{"compound": "SiMe3(OH) adsorbed on bare NiSi(010), in the setting Pnma, whose b is the shortest axis", "system": "intact molecule, surface coverage 0.89 nm^-2", "method": "r²SCAN+rVV10", "remark": "the thin slab distorts; the surface is metastable, as it has a lower form", "energy cost of deforming the surface to its adsorbed geometry [eV]": 0.06, "distortion energy of the adsorbate, E_dist,ads [eV]": 0.23, "E_int between the deformed adsorbate and surface [eV]": -1.64, "E_ads,nl (nonlocal dispersion part of the adsorption energy) [eV]": -0.41}
{"compound": "atomic Br adsorbed on hydroxylated α-Al2O3(0001), with 15.3 bridging OH per nm²", "system": "θ = 0.73 nm⁻²", "method": "r²SCAN+rVV10", "energy cost of deforming the surface to its adsorbed geometry [eV]": 0.15, "E_int between the deformed adsorbate and surface [eV]": -1.14, "E_ads,nl (nonlocal dispersion part of the adsorption energy) [eV]": -0.15, "zero-point energy change upon adsorption (ΔZPE) [eV]": 0.01, "highest harmonic ν̃ of the adsorbate [cm^-1]": 115}
{"compound": "clean amorphous HfO2 with adsorbed H2O", "system": "intact molecule, surface coverage 0.84 nm^-2", "method": "r²SCAN+rVV10", "remark": "one small patch, and a learned potential made the glass; at best metastable, as a reacted form is lower in r2SCAN+rVV10", "energy cost of deforming the surface to its adsorbed geometry [eV]": 0.34, "distortion energy of the adsorbate, E_dist,ads [eV]": 0.13, "E_int between the deformed adsorbate and surface [eV]": -2.26, "E_ads,nl (nonlocal dispersion part of the adsorption energy) [eV]": -0.14, "zero-point energy change upon adsorption (ΔZPE) [eV]": 0.10, "highest harmonic ν̃ of the adsorbate [cm^-1]": 3519}
{"compound": "SiMe3(NEt2) adsorbed on Mo(110), with half a layer of O in threefold hollows (2×1)", "system": "intact molecule, surface coverage 0.89 nm^-2", "method": "r²SCAN+rVV10", "energy cost of deforming the surface to its adsorbed geometry [eV]": 0.02, "distortion energy of the adsorbate, E_dist,ads [eV]": 0.14, "E_int between the deformed adsorbate and surface [eV]": -1.13, "E_ads,nl (nonlocal dispersion part of the adsorption energy) [eV]": -0.70}
{"compound": "MeOH adsorbed on bare CoSi2(111), ending in a Si-Co-Si trilayer", "system": "intact molecule, surface coverage 0.91 nm^-2", "method": "r²SCAN+rVV10", "energy cost of deforming the surface to its adsorbed geometry [eV]": 0.05, "distortion energy of the adsorbate, E_dist,ads [eV]": 0.07, "E_int between the deformed adsorbate and surface [eV]": -0.91, "E_ads,nl (nonlocal dispersion part of the adsorption energy) [eV]": -0.21, "zero-point energy change upon adsorption (ΔZPE) [eV]": 0.05, "highest harmonic ν̃ of the adsorbate [cm^-1]": 3583}
{"compound": "pyridine adsorbed on W(110), with half a layer of O in threefold hollows (2×1)", "system": "coverage 0.88 per nm², intact", "method": "r²SCAN+rVV10", "energy cost of deforming the surface to its adsorbed geometry [eV]": 0.29, "distortion energy of the adsorbate, E_dist,ads [eV]": 0.03, "E_int between the deformed adsorbate and surface [eV]": -1.61, "E_ads,nl (nonlocal dispersion part of the adsorption energy) [eV]": -0.43}
{"compound": "HfCl4 on 1 ML Cl-capped Ge(111) (one Cl atop each top Ge)", "system": "intact molecule, surface coverage 0.80 nm^-2", "method": "r²SCAN+rVV10", "energy cost of deforming the surface to its adsorbed geometry [eV]": 0.00, "distortion energy of the adsorbate, E_dist,ads [eV]": 0.00, "E_int between the deformed adsorbate and surface [eV]": -0.33, "E_ads,nl (nonlocal dispersion part of the adsorption energy) [eV]": -0.24, "zero-point energy change upon adsorption (ΔZPE) [eV]": 0.01, "highest harmonic ν̃ of the adsorbate [cm^-1]": 398}
{"compound": "ClF3 adsorbed on fluorinated wurtzite ZnO(10-10), with 11.9 F per nm²", "system": "coverage 0.75 per nm², intact", "method": "r²SCAN+rVV10", "remark": "the surface is metastable, as it has a lower form; at best metastable, as a reacted form is lower in r2SCAN+rVV10", "energy cost of deforming the surface to its adsorbed geometry [eV]": 0.63, "distortion energy of the adsorbate, E_dist,ads [eV]": 0.44, "E_int between the deformed adsorbate and surface [eV]": -1.91, "E_ads,nl (nonlocal dispersion part of the adsorption energy) [eV]": -0.26, "zero-point energy change upon adsorption (ΔZPE) [eV]": 0.02, "highest harmonic ν̃ of the adsorbate [cm^-1]": 718}
{"compound": "Hf(NEt2)4 adsorbed on amorphous Si3N4 with 4.3 NH2 and 4.3 NH per nm²", "system": "intact molecule, surface coverage 0.43 nm^-2", "method": "r²SCAN+rVV10", "remark": "one small patch, and a learned potential made the glass; the surface is metastable, as it has a lower form", "energy cost of deforming the surface to its adsorbed geometry [eV]": 0.04, "distortion energy of the adsorbate, E_dist,ads [eV]": 0.13, "E_int between the deformed adsorbate and surface [eV]": -1.31, "E_ads,nl (nonlocal dispersion part of the adsorption energy) [eV]": -0.89}
{"compound": "AlMe3 adsorbed on a free monolayer of MoS2, with one top S in 16 missing", "system": "coverage 0.72 per nm², intact", "method": "r²SCAN+rVV10", "energy cost of deforming the surface to its adsorbed geometry [eV]": 0.00, "distortion energy of the adsorbate, E_dist,ads [eV]": 0.09, "E_int between the deformed adsorbate and surface [eV]": -0.74, "E_ads,nl (nonlocal dispersion part of the adsorption energy) [eV]": -0.37}
{"compound": "hexafluorobutadiene adsorbed on bare monoclinic ZrO2(-111)", "system": "intact molecule, surface coverage 0.75 nm^-2", "method": "r²SCAN+rVV10", "remark": "at best metastable, as a reacted form is lower in r2SCAN+rVV10", "energy cost of deforming the surface to its adsorbed geometry [eV]": 2.11, "distortion energy of the adsorbate, E_dist,ads [eV]": 3.74, "E_int between the deformed adsorbate and surface [eV]": -7.78, "E_ads,nl (nonlocal dispersion part of the adsorption energy) [eV]": -0.54}
{"compound": "H2S adsorbed on amorphous Ta2O5 with 4.7 OH per nm²", "system": "coverage 0.79 per nm², intact", "method": "r²SCAN+rVV10", "remark": "one small patch, and a learned potential made the glass; the surface is metastable, as it has a lower form", "energy cost of deforming the surface to its adsorbed geometry [eV]": 0.16, "distortion energy of the adsorbate, E_dist,ads [eV]": 0.00, "E_int between the deformed adsorbate and surface [eV]": -0.77, "E_ads,nl (nonlocal dispersion part of the adsorption energy) [eV]": -0.18, "zero-point energy change upon adsorption (ΔZPE) [eV]": 0.08, "highest harmonic ν̃ of the adsorbate [cm^-1]": 2671}
{"compound": "CF4/(2×2)-O/Ru(0001) with a quarter monolayer of hcp-site O", "system": "intact molecule, surface coverage 0.99 nm^-2", "method": "r²SCAN+rVV10", "energy cost of deforming the surface to its adsorbed geometry [eV]": 0.00, "distortion energy of the adsorbate, E_dist,ads [eV]": 0.01, "E_int between the deformed adsorbate and surface [eV]": -0.33, "E_ads,nl (nonlocal dispersion part of the adsorption energy) [eV]": -0.23, "zero-point energy change upon adsorption (ΔZPE) [eV]": 0.01, "highest harmonic ν̃ of the adsorbate [cm^-1]": 1256}
{"compound": "N2H4 on Si(100)(2×1) with a single NH2 and a single H on each dimer, the NH2 groups aligned on one side of the row", "system": "intact molecule, surface coverage 0.85 nm^-2", "method": "r²SCAN+rVV10", "energy cost of deforming the surface to its adsorbed geometry [eV]": 0.09, "distortion energy of the adsorbate, E_dist,ads [eV]": 0.00, "E_int between the deformed adsorbate and surface [eV]": -0.60, "E_ads,nl (nonlocal dispersion part of the adsorption energy) [eV]": -0.16, "zero-point energy change upon adsorption (ΔZPE) [eV]": 0.05, "highest harmonic ν̃ of the adsorbate [cm^-1]": 3546}
{"compound": "dimethylaluminium chloride adsorbed on adsorbate-free AlN(10-10)", "system": "intact molecule, surface coverage 1.08 nm^-2", "method": "r²SCAN+rVV10", "remark": "at best metastable, as a reacted form is lower in r2SCAN+rVV10", "energy cost of deforming the surface to its adsorbed geometry [eV]": 0.79, "distortion energy of the adsorbate, E_dist,ads [eV]": 2.48, "E_int between the deformed adsorbate and surface [eV]": -6.74, "E_ads,nl (nonlocal dispersion part of the adsorption energy) [eV]": -0.41}
{"compound": "AlEt3 adsorbed on bare β-Ga2O3(010)", "system": "intact molecule, surface coverage 0.73 nm^-2", "method": "r²SCAN+rVV10", "remark": "partly dissociated, with a bond stretched by over 18%; the surface is metastable, as it has a lower form; at best metastable, as a reacted form is lower in r2SCAN+rVV10", "energy cost of deforming the surface to its adsorbed geometry [eV]": 1.28, "distortion energy of the adsorbate, E_dist,ads [eV]": 2.79, "E_int between the deformed adsorbate and surface [eV]": -7.39, "E_ads,nl (nonlocal dispersion part of the adsorption energy) [eV]": -0.66}
{"compound": "MoO2Cl2 adsorbed on bare TiN(100)", "system": "coverage 0.86 per nm², intact", "method": "r²SCAN+rVV10", "energy cost of deforming the surface to its adsorbed geometry [eV]": 1.86, "distortion energy of the adsorbate, E_dist,ads [eV]": 5.36, "E_int between the deformed adsorbate and surface [eV]": -12.09, "E_ads,nl (nonlocal dispersion part of the adsorption energy) [eV]": -0.60, "zero-point energy change upon adsorption (ΔZPE) [eV]": 0.02, "highest harmonic ν̃ of the adsorbate [cm^-1]": 729}
{"compound": "O3 adsorbed on a bare In0.5Ga0.5As(110) slab", "system": "intact molecule, surface coverage 0.69 nm^-2", "method": "r²SCAN+rVV10", "remark": "the alloy is an ordered stand-in; at best metastable, as a reacted form is lower in r2SCAN+rVV10", "energy cost of deforming the surface to its adsorbed geometry [eV]": 0.97, "distortion energy of the adsorbate, E_dist,ads [eV]": 1.33, "E_int between the deformed adsorbate and surface [eV]": -4.71, "E_ads,nl (nonlocal dispersion part of the adsorption energy) [eV]": -0.18, "zero-point energy change upon adsorption (ΔZPE) [eV]": 0.02, "highest harmonic ν̃ of the adsorbate [cm^-1]": 857}
{"compound": "Ru(EtCp)2 adsorbed on bare amorphous InGaZnO4", "system": "intact molecule, surface coverage 0.86 nm^-2", "method": "r²SCAN+rVV10", "remark": "one small patch, and a learned potential made the glass; a bond of the surface opens", "energy cost of deforming the surface to its adsorbed geometry [eV]": 1.52, "distortion energy of the adsorbate, E_dist,ads [eV]": 0.27, "E_int between the deformed adsorbate and surface [eV]": -3.53, "E_ads,nl (nonlocal dispersion part of the adsorption energy) [eV]": -0.63}
{"compound": "SiF4 on the clean rutile TiO2(110) surface", "system": "intact molecule, surface coverage 0.87 nm^-2", "method": "r²SCAN+rVV10", "remark": "at best metastable, as a reacted form is lower in r2SCAN+rVV10", "energy cost of deforming the surface to its adsorbed geometry [eV]": 0.03, "distortion energy of the adsorbate, E_dist,ads [eV]": 0.02, "E_int between the deformed adsorbate and surface [eV]": -0.76, "E_ads,nl (nonlocal dispersion part of the adsorption energy) [eV]": -0.28, "zero-point energy change upon adsorption (ΔZPE) [eV]": 0.02, "highest harmonic ν̃ of the adsorbate [cm^-1]": 1059}
{"compound": "atomic Cl adsorbed on α-quartz SiO2(10-10) with 7.6 vicinal silanols per nm²", "system": "coverage 0.76 per nm²", "method": "r²SCAN+rVV10", "energy cost of deforming the surface to its adsorbed geometry [eV]": 0.20, "E_int between the deformed adsorbate and surface [eV]": -0.67, "E_ads,nl (nonlocal dispersion part of the adsorption energy) [eV]": -0.11, "zero-point energy change upon adsorption (ΔZPE) [eV]": 0.02, "highest harmonic ν̃ of the adsorbate [cm^-1]": 156}
{"compound": "iPrOH adsorbed on bare C54-TiSi2(001)", "system": "intact molecule, surface coverage 0.64 nm^-2", "method": "r²SCAN+rVV10", "remark": "the thin slab distorts; the surface is metastable, as it has a lower form", "energy cost of deforming the surface to its adsorbed geometry [eV]": 0.06, "distortion energy of the adsorbate, E_dist,ads [eV]": 0.05, "E_int between the deformed adsorbate and surface [eV]": -1.42, "E_ads,nl (nonlocal dispersion part of the adsorption energy) [eV]": -0.28}
{"compound": "BCl3 adsorbed on a bare MgO(100) slab", "system": "intact molecule, surface coverage 0.71 nm^-2", "method": "r²SCAN+rVV10", "remark": "a bond of the surface opens", "energy cost of deforming the surface to its adsorbed geometry [eV]": 1.07, "distortion energy of the adsorbate, E_dist,ads [eV]": 2.25, "E_int between the deformed adsorbate and surface [eV]": -5.59, "E_ads,nl (nonlocal dispersion part of the adsorption energy) [eV]": -0.33, "zero-point energy change upon adsorption (ΔZPE) [eV]": 0.03, "highest harmonic ν̃ of the adsorbate [cm^-1]": 1003}
{"compound": "WF6 adsorbed on hydroxylated hexagonal La2O3(0001), with 10.0 OH per nm²", "system": "coverage 0.83 per nm², intact", "method": "r²SCAN+rVV10", "remark": "partly dissociated, with a bond stretched by over 18%; one of several forms of this termination; the surface is metastable, as it has a lower form; a bond of the surface opens", "energy cost of deforming the surface to its adsorbed geometry [eV]": 5.58, "distortion energy of the adsorbate, E_dist,ads [eV]": 5.27, "E_int between the deformed adsorbate and surface [eV]": -14.56, "E_ads,nl (nonlocal dispersion part of the adsorption energy) [eV]": -0.46}